First-principles data

The reaction O-[C6H15Si]* + Ru(EtCp)2 → O-Ru(EtCp)* + [C6H15Si]EtCp (Ru(EtCp)2 = bis(ethylcyclopentadienyl)ruthenium) at a full inhibitor layer of (tert-butyl)(dimethylamino)dimethylsilane (bound by SiMe2(tBu)(NMe2) + H* → SiC6H15* + C2H7N; 0.7 per nm²) on methylated amorphous SiO2 as a model for SiOCH, with 2.8 Si–CH3 nm⁻² and 1.4 OH nm⁻² (1.45 nm² supercell) was studied in optB88-vdW//r2SCAN+rVV10 (remark: not checked against measurements; a structure isn't fully relaxed; from a constrained structure, not a true saddle; one patch of a glass that a learned potential made; the slab may have a lower form), where its saddle-point energy relative to the isolated reactants equals 2.41 eV and its activation energy from the adsorbed state equals 3.50 eV.